Calculated properties

| Formula | Space group | System | Theory | Energy relative to the Cm order with 82% unlike pairs [meV/atom] |
|---|---|---|---|---|
| NiAg2Cu2Ir2 | P1, no. 1 | ordered, space group Cm, 46% unlike pairs | r2SCAN | -95.47 |